First-principles data

MGGAC predicts that GaAl$_{2}$P$_{3}$ (#4) has a calculated width of the largest electronic gap close to E$_{F}$ of 2.561 eV and a calculated electronic gap between occupied and empty levels of 2.561 eV. HSE predicts that an As$_{O}$ center (site 1 of 3) in brownmillerite Ca$_{2}$Al$_{2}$O$_{5}$ (dopant: As, 10%) has a calculated width of the largest electronic gap close to E$_{F}$ of 1.562 eV, a calculated electronic gap between occupied and empty levels of 1.283 eV, a net magnetic moment of the simulation cell (spin only) of 1 μB and a largest single-site spin moment (m$_{max}$) of 0.504 μB. DD-RSH-CAM predicts that Hg substituting for Cd (site 3 of 4) in MgCd2STe2 (Cm) (1 in 12) has a calculated width of the largest electronic gap close to E$_{F}$ of 2.013 eV and a calculated electronic gap between occupied and empty levels of 2.013 eV. HSE gives Te substituting for As in BeGeAs2 (I-42d) (1 in 20) a calculated width of the largest electronic gap close to E$_{F}$ of 1.174 eV and a calculated electronic gap between occupied and empty levels of 0.000 eV. r²SCAN+SOC predicts that a S$_{P}$ center in B$_{2}$NP (#26) (substitution level 1/16) (remark: doubtful: the cell isn't fully relaxed) has a calculated width of the largest electronic gap close to E$_{F}$ of 1.198 eV and a calculated electronic gap between occupied and empty levels of 0.000 eV. HSE06+SOC predicts that a Cd$_{La}$ center in hexagonal La$_{2}$O$_{3}$ (substitution level 1/18) has a calculated width of the largest electronic gap close to E$_{F}$ of 4.555 eV, a net magnetic moment of the simulation cell (spin only) of 0.985 μB, a largest single-site spin moment (m$_{max}$) of 0.179 μB and a highest atom-resolved orbital moment m$_{L}$ in absolute value of 0.141 μB. As measured, undoped La2O3 (P-3m1) has a band gap of 6.0 eV (indirect, approximate). r²SCAN+SOC gives a Sn$_{Sb}$ center (site 3 of 6) in InAl$_{5}$Sb$_{6}$ (#6) (dopant: Sn, 16.7%) a calculated width of the largest electronic gap close to E$_{F}$ of 0.697 eV and a calculated electronic gap between occupied and empty levels of 0.000 eV. HSEsol predicts that a v$_{Hf}^{0}$ center (site 1 of 2) in Hf$_{2}$ZrTiO$_{8}$ (#6) (24 atoms/cell) has a calculated width of the largest electronic gap close to E$_{F}$ of 1.317 eV, a calculated electronic gap between occupied and empty levels of 0.000 eV, a net magnetic moment of the simulation cell (spin only) of 4 μB and a largest single-site spin moment (m$_{max}$) of 0.808 μB. HSE06+D3 predicts that a v$_{Te}^{0}$ center (site 1 of 5) in ordered Sb$_{2}$Se$_{0.5}$Te$_{2.5}$ (#8) (30 atoms/cell) has a calculated width of the largest electronic gap close to E$_{F}$ of 0.339 eV and a calculated electronic gap between occupied and empty levels of 0.339 eV. GW (G0W0 from r²SCAN) gives a Te$_{S}$ center (site 2 of 2) in Ag$_{2}$B$_{2}$S$_{3}$Se (#5) (substitution level 1/12) a calculated width of the largest electronic gap close to E$_{F}$ of 2.404 eV and a calculated electronic gap between occupied and empty levels of 2.404 eV. HSE gives UPb$_{2}$TeO$_{8}$ (#14) a calculated width of the largest electronic gap close to E$_{F}$ of 3.445 eV and a calculated electronic gap between occupied and empty levels of 3.445 eV. DD-r²SCANH predicts that selenium substituting for sulfur (Se_S) (1-fold site) in orthorhombic N2 Pb1 S2 (P2_12_12_1) (1 of 16 replaced) has a calculated width of the largest electronic gap close to E$_{F}$ of 2.051 eV and a calculated electronic gap between occupied and empty levels of 2.051 eV. PBE0 gives a Ti$_{Cu}$ center in CuMoO$_{4}$-III (substitution level 1/4) (remark: not the ground state; doubtful: the cell isn't fully relaxed) a calculated width of the largest electronic gap close to E$_{F}$ of 1.186 eV, a calculated electronic gap between occupied and empty levels of 1.186 eV, a net magnetic moment of the simulation cell (spin only) of 1 μB and a largest single-site spin moment (m$_{max}$) of 0.774 μB. HSE gives a v$_{Se}^{0}$ center (next to 2 Cd and 2 Mg) in MgCd$_{2}$SeTe$_{2}$ (#8) (36 atoms/cell) a calculated width of the largest electronic gap close to E$_{F}$ of 1.913 eV and a calculated electronic gap between occupied and empty levels of 1.913 eV. GGA-PBEsol gives a S$_{N}$ center (site 2 of 2) in orthorhombic BeSiN$_{2}$ (#33) (substitution level 1/32) (remark: doubtful: the cell isn't fully relaxed) a calculated width of the largest electronic gap close to E$_{F}$ of 3.491 eV and a calculated electronic gap between occupied and empty levels of 0.791 eV. DD-r²SCANH predicts that a neutral W vacancy in SrW2O6 (C2/m) (27-atom cell) has a calculated width of the largest electronic gap close to E$_{F}$ of 5.817 eV and a calculated electronic gap between occupied and empty levels of 5.817 eV.